Crystal, Case, Theory, Remark, Absolute IR intensity A per cell (E-field perpendicular to the surface) [km/mol]
α-cristobalite SiO2(101) surface with 4.9 single silanol groups per nm², "band of the Ru-C stretch of CH bonded to two C and Ru (2 modes per cell) at the reacting site before the step O-Ru(EtCp)* + N2H4 → O-Ru(NHNH2)* + EtCpH (earlier: Ru(EtCp)(dmpd) binds at O-H and loses dmpd as Hdmpd; dmpd = 2,4-dimethylpentadienyl), A_cell = 1.6 nm²", GGA-PBEsol, "not checked against measurements; another conformer than in r2SCAN+rVV10; less sure, as it couples to atoms that were held", 5.6